{"formula": "bare Ru(0001)", "case": "reaction Hf(MeCp)2Me(OMe) → C14H19HfO* + H* (by C-H scission; Hf(MeCp)2Me(OMe) = methoxo(methyl)bis(methylcyclopentadienyl)hafnium) at a full inhibitor layer of (dimethylamino)trimethylsilane (bound by SiMe3(NMe2) → SiC5H14N* + ½ H2; 1.9 per nm²), less one molecule per cell,, 1.57 nm² cell", "xc": "r²SCAN+rVV10", "remark": "not checked against measurements; other bonds change too; the inhibitors move aside, over an unknown barrier", "reaction energy (from the separated reactants to the adsorbed products) [eV]": -2.76}
{"formula": "CH₃CH₂OH(a) + N(CH₃)₂(a) → HN(CH₃)₂(a) + CH₃CH₂O(a) on a Mo(110) surface", "xc": "rev-vdW-DF2", "remark": "not checked against measurements", "reaction energy (each species adsorbed separately) [eV]": -0.86}